r2SCAN meta-GGA gives SnBeAsP in I2<sub>1</sub>2<sub>1</sub>2<sub>1</sub> a nearest neighbours (Be–P) of 2.20 Å, a nearest neighbours (Be–As) of 2.27 Å and a nearest neighbours (Sn–P) of 2.54 Å.
r2SCAN meta-GGA gives RuTaAs in F-43m a nearest neighbours (Ru–As) of 2.57 Å and a nearest neighbours (Ta–Ru) of 2.57 Å.
r2SCAN meta-GGA predicts that Ag2AlF5 in Immm has a nearest neighbours (Al–F) of 1.79 Å and a nearest neighbours (Ag–F) of 2.42 Å.
r2SCAN meta-GGA predicts that Nb<sub>2</sub>BaO<sub>6</sub> in P-31m has a nearest neighbours (Nb–O) of 1.99 Å and a nearest neighbours (Ba–O) of 2.73 Å.
r2SCAN meta-GGA gives LaScTeO6 in P-31c a nearest neighbours (Te–O) of 1.93 Å, a nearest neighbours (Sc–O) of 2.11 Å and a nearest neighbours (La–O) of 2.46 Å.
r²SCAN+rVV10 gives MgV2O2F8 in C2/m a nearest neighbours (V–O) of 1.55 Å, a nearest neighbours (V–F) of 1.80 Å and a nearest neighbours (Mg–F) of 1.98 Å.
r²SCAN+U predicts that BaCeC<sub>2</sub>O<sub>6</sub>F in R-3m has a nearest neighbours (C–O) of 1.28 Å, a nearest neighbours (Ce–F) of 2.34 Å and a nearest neighbours (Ba–O) of 2.82 Å.
r²SCAN+rVV10 predicts that GeSi<sub>2</sub>As<sub>3</sub> in C2/m has a nearest neighbours (Si–Si) of 2.33 Å, a nearest neighbours (Si–As) of 2.37 Å and a nearest neighbours (Ge–Ge) of 2.44 Å.
r2SCAN meta-GGA predicts that alpha-AlLiSi<sub>2</sub>O<sub>6</sub> has a nearest neighbours (Si–O) of 1.59 Å, a nearest neighbours (Al–O) of 1.82 Å and a nearest neighbours (Li–O) of 2.08 Å.
r²SCAN+rVV10 predicts that C<sub>6</sub>H<sub>10</sub>N<sub>4</sub>O<sub>8</sub>S<sub>2</sub>Zn in P-1 has a nearest neighbours (Zn–O) of 2.09 Å.
r²SCAN+U gives FeSO<sub>3</sub> in R-3 a nearest neighbours (S–O) of 1.53 Å and a nearest neighbours (Fe–O) of 2.09 Å.
r²SCAN+rVV10 gives Sn<sub>2</sub>K<sub>2</sub>S<sub>5</sub> in C2/c a nearest neighbours (Sn–S) of 2.42 Å and a nearest neighbours (K–S) of 3.09 Å.
r2SCAN meta-GGA gives AgBi4F13 in I-4 a nearest neighbours (Bi–F) of 2.22 Å and a nearest neighbours (Ag–F) of 2.41 Å.
r2SCAN meta-GGA gives LaAu<sub>2</sub>S<sub>4</sub>O<sub>16</sub> in C2/m a nearest neighbours (S–O) of 1.45 Å, a nearest neighbours (Au–O) of 2.00 Å and a nearest neighbours (La–O) of 2.50 Å.
r2SCAN meta-GGA gives ZnMoO4 in P21/c a nearest neighbours (Mo–O) of 1.76 Å and a nearest neighbours (Zn–O) of 1.96 Å.
r2SCAN meta-GGA gives PdP<sub>3</sub>O<sub>9</sub> in P-1 a nearest neighbours (P–O) of 1.48 Å and a nearest neighbours (Pd–O) of 2.00 Å.
r2SCAN meta-GGA predicts that Sr<sub>10</sub>P<sub>6</sub>O<sub>24</sub>S in P-3 has a nearest neighbours (P–O) of 1.54 Å, a nearest neighbours (Sr–O) of 2.49 Å and a nearest neighbours (Sr–S) of 3.03 Å.
r2SCAN meta-GGA gives paraelectric Sn<sub>2</sub>P<sub>2</sub>S<sub>6</sub> a nearest neighbours (P–S) of 2.02 Å and a nearest neighbours (Sn–S) of 2.70 Å.
r2SCAN meta-GGA predicts that CaBaSbF<sub>7</sub> in P2<sub>1</sub>/c has a nearest neighbours (Sb–F) of 2.02 Å, a nearest neighbours (Ca–F) of 2.23 Å and a nearest neighbours (Ba–F) of 2.61 Å.
r²SCAN+U predicts that CoZnCaF<sub>6</sub> in P-31c has a nearest neighbours (Zn–F) of 2.03 Å, a nearest neighbours (Co–F) of 2.04 Å and a nearest neighbours (Ca–F) of 2.28 Å.
r2SCAN meta-GGA predicts that SnSiF6 in C2/c has a nearest neighbours (Si–F) of 1.66 Å and a nearest neighbours (Sn–F) of 2.25 Å.
r2SCAN meta-GGA predicts that NiScC<sub>2</sub> in P4/nmm has a nearest neighbours (C–C) of 1.37 Å, a nearest neighbours (Ni–C) of 2.06 Å and a nearest neighbours (Sc–C) of 2.20 Å.
r2SCAN meta-GGA predicts that RuEuSr<sub>2</sub>O<sub>6</sub> in P2<sub>1</sub>/c has a nearest neighbours (Ru–O) of 1.95 Å, a nearest neighbours (Eu–O) of 2.26 Å and a nearest neighbours (Sr–O) of 2.53 Å.
r2SCAN meta-GGA predicts that rutile PtO<sub>2</sub> has a nearest neighbours (Pt–O) of 1.98 Å.